Calculations on aluminum incorporated on the platinum sublattice in trigonal YPt₂B [P3₂12, no. 153] (1 in every 18 substituted) with r2SCAN+rVV10 yield a calculated electronic gap between occupied and empty levels of 0.000 eV. With LDA, we obtain for a neutral missing gallium atom (site 2 of 3) in triclinic InGa₃Al₃Sb₇ [P1, no. 1] (supercell of 28 atoms) a calculated electronic gap between occupied and empty levels of 0.000 eV. Calculations on a neutral missing arsenic atom (site 1 of 2) in monoclinic ordered GaAs₀.₄Sb₀.₆ [Cm, no. 8] (supercell of 30 atoms) with r2SCAN+D3(BJ)-ATM yield a calculated electronic gap between occupied and empty levels of 0.000 eV. With r2SCAN, we obtain for zinc incorporated on the iron sublattice in rhombohedral LiLa₂FeO₆ [R3̄, no. 148] (1 in every 4 substituted) (remark: not the ground state; doubtful: the k-points may have missed a band edge, or a crossing of bands) a calculated electronic gap between occupied and empty levels of 0.097 eV. Calculations on cubic Ca₆Sn₂NF [Fm3̄m, no. 225] with LDA yield a calculated electronic gap between occupied and empty levels of 0.045 eV. With DD-RSH-CAM, we obtain for a neutral missing selenium atom in trigonal Pb₂SnSe₂Te [P3̄m1, no. 164] (supercell of 24 atoms) a calculated electronic gap between occupied and empty levels of 0.000 eV. With HSE06, we obtain for aluminum incorporated on the silicon sublattice (site 4 of 4) in trigonal HfSi₂C₃ [P3m1, no. 156] (25% Al doping) a calculated electronic gap between occupied and empty levels of 0.000 eV. Calculations on Pb substituting for Mn in Rb2MnF5 [P4/mmm] (1 in 4) with BEEF-vdW yield a calculated electronic gap between occupied and empty levels of 0.039 eV.